## Mn3Co2(11-20) slab in R-3m
r²SCAN results
surface energy per unit area: 2.19 J/m^2

## MgHf2N3(10-13) slab in P-3m1
r²SCAN results
surface energy per unit area: 1.64 J/m^2